First-principles data

Calculations on a Zn atom (bonded to 4 O; 3.31 Å from the defect) at an O vacancy (charge 0; the missing O was bonded to 2 Ga and 1 Zn; nearest metals In at 2.1 Å, Zn at 2.1 Å, Ga at 2.2 Å, Ga at 2.9 Å and In at 3.2 Å) in amorphous InGaZnO4 with LAK on r2SCAN geometries (remark: such values missed their lab check; a learned potential made the glass) yield a zinc-67 quadrupolar coupling C_Q of 24.2 MHz.